According to r2SCAN on HSE06 geometries, La-site Sr adjacent to an O monovacancy in hexagonal lanthanum(III) oxide (charge 0, spin 1/2, on the O site with 6 La at a mean 2.73 Å, about Cs symmetry, nucleus: La with 6 O at 2.30 to 2.72 Å, with the most spin) (remark: the isotropic part lacks core polarization) has an isotropic HFCC for lanthanum-139 of 158 MHz and a b(¹³⁹La) (A∥ = a_iso + 2b) of 23.7 MHz.